Calculated properties

Task: estimate the transition-state theory on r²SCAN+rVV10 result for the reaction [C2H6N]* + WCl5 → Cl* + [C2H6N]WCl4* at a full inhibitor layer of bis(dimethylamino)dimethylsilane (bound by SiMe2(NMe2)2 → SiC4H12N* + C2H6N*; 1.1 per nm²) on bare TiN(100) slab (1.78 nm² supercell, gas pressure 10 Pa) (remark: not checked against measurements; from a constrained structure, not a true saddle; in the adsorbed product the ligand only bridges to the surface; its electronic state is in doubt; no saddle was found; other bonds change too; with estimated vibrations).
Answer: log10 of the net rate per site in s⁻¹ at 250 °C, ignoring competing reactions 4.1, log10 of the net rate per site in s⁻¹ at 400 °C, ignoring competing reactions 4.0 and log10 of the net rate per site in s⁻¹ at 550 °C, ignoring competing reactions 4.0

Q: What does rev-vdW-DF2//r²SCAN+rVV10 give for MoCl5 adsorbed on a full inhibitor layer of butanethiol (bound by BuSH + F* → C4H9S* + HF; 4.2 per nm²), less one molecule per cell, on non-crystalline HfO2 with an areal fluorine density of 6.7 atoms nm⁻² (1.19 nm² surface unit cell) (remark: not checked against measurements; one patch of a glass that a learned potential made; the slab has a lower form)?
A: The molecular adsorption energy (negative if bound) is -0.90 eV.

Task: estimate the rev-vdW-DF2//r²SCAN+rVV10 result for the reaction HfCp(NMe2)3 → Hf(C5H5)(NMe2)2* + NMe2* (HfCp(NMe2)3 = (cyclopentadienyl)tris(dimethylamido)hafnium) at a full inhibitor layer of (dimethylamino)dimethyl(octyl)silane (bound by SiMe2(nOct)(NMe2) → SiC12H28N* + ½ H2; 1.3 per nm²) on bare Cu(111) surface (1.48 nm² surface unit cell) (remark: not checked against measurements).
Answer: E(adsorbed products) − E(separated reactants) 1.74 eV

Q: What does transition-state theory on r²SCAN+rVV10 give for the reaction MoO2Cl2 → MoOCl2* + O* at a full inhibitor layer of butanethiol (bound by BuSH → C4H9S* + ½ H2; 6.1 per nm²) on bare W(110) surface (1.48 nm² supercell, gas pressure 10 Pa) (remark: not checked against measurements; from a constrained structure, not a true saddle; the adsorbed precursor is ionized, so this holds only at about one per cell; the inhibitors move aside, over an unknown barrier; the top may be a constrained point on the way into the layer; with estimated vibrations)?
A: The log₁₀ of the Arrhenius prefactor for the surface reaction starting from the adsorbed state, in s⁻¹, at 400 °C is 12.2 and the log10 of the surface reaction rate constant relative to the adsorbed state, k in s⁻¹, T = 400 °C is -7.6.

Task: estimate the optB88-vdW//r²SCAN+rVV10 result for the reaction O-[C10H23Si]* + HfCp(NMe2)3 → O-Hf(C5H5)(NMe2)2* + [C10H23Si]NMe2 (HfCp(NMe2)3 = (cyclopentadienyl)tris(dimethylamido)hafnium) at a full inhibitor layer of (dimethylamino)dimethyl(octyl)silane (bound by SiMe2(nOct)(NMe2) + H* → SiC10H23* + C2H7N; 2.8 per nm²) on amorphous SiO2 with 4.1 OH/nm² (1.45 nm² surface unit cell) (remark: not checked against measurements; a higher saddle may lie on the way; an unconfirmed saddle; one patch of a glass that a learned potential made; the slab has a lower form).
Answer: apparent barrier (transition state vs. separated reactants) 2.34 eV and activation energy E_a referenced to the adsorbed state 3.78 eV

Q: What does transition-state theory on rev-vdW-DF2//r²SCAN+rVV10 give for tris(acetylacetonato)ruthenium adsorbed on a full inhibitor layer of aniline (bound by aniline → C6H6N* + ½ H2; 1.9 per nm²) on bare Ru(0001) surface (1.57 nm² surface unit cell) (remark: not checked against measurements; it binds more strongly between the inhibitors; rates may be too high at low temperature; with estimated vibrations)?
A: The Arrhenius E_a for molecular desorption at 250 °C is 0.77 eV, the log10 of the rate coefficient for molecular desorption in s⁻¹ at 150 °C is 10.4 and the log10 of the rate coefficient for molecular desorption in s⁻¹ at 250 °C is 12.2.

Q: What does optB88-vdW//r²SCAN+rVV10 give for HfCl4 adsorbed on a full inhibitor layer of butanethiol (bound by BuSH → C4H9S* + ½ H2; 5.7 per nm²), less one molecule per cell, on bare Ir(111) surface (1.59 nm² surface unit cell) (remark: not checked against measurements)?
A: The molecular adsorption energy (negative if bound) is -0.82 eV.

Task: estimate the rev-vdW-DF2//r²SCAN+rVV10 result for the reaction Ru(tmm)(CO)3 → Ru(tmm)(CO)2* + CO (Ru(tmm)(CO)3 = tricarbonyl(trimethylenemethane)ruthenium) at a full inhibitor layer of 1,2-ethanedithiol (bound by ethanedithiol + NH2* → C2H5S2* + NH3; 3.4 per nm²) on amorphous Si3N4, surface groups: 4.3 NH2/nm² + 4.3 NH/nm² (1.16 nm² surface unit cell) (remark: not checked against measurements; its edge-sharing tetrahedra may be unusually reactive; one patch of a glass that a learned potential made; the reference layer relaxed to a lower form; the slab has a lower form).
Answer: apparent barrier (transition state vs. separated reactants) 1.99 eV, change in transition-state energy on inhibition, inhibited minus uninhibited, most favourable site on each surface 1.00 eV, E(adsorbed products) − E(separated reactants) 1.92 eV and overall energy change of reaction from isolated reactants to isolated products 1.81 eV